Formula  Space group  System  Functional  Remark  Density of states within about 0.2 eV of the Fermi energy [states/eV per atom]
ordered WSi0.75Ge0.25  C2/m  constrained to the Ti4Si3Ge lattice  r²SCAN  doubtful: a control may not isolate what it is meant to, or may not be quite as described  0.669